We ran r2SCAN + one-dimensional multiphonon theory with HSE06 coupling on Fe incorporated on the Hf sublattice (Fe_Hf) in monoclinic HfO2 (space group P21/c) (total magnetic moment 5 μB for q = +1 and 4 μB for q = 0) (remark: the spin is unsure; one charge would lose its carrier to a band; the host also self-traps holes; from an extrapolated curve; near or past the s-wave limit, so it only shows fast capture; such values missed their lab check badly, and real capture can be far faster) and found that its direct multiphonon-emission cross section for valence-band hole capture at 300 K, q = 0 is 1.2e-17 cm².